First-principles data

With DFT (PBE), we obtain for ZnFeBaAs2 (#62) a magnetic moment of 0.00 Bohr magnetons per atom.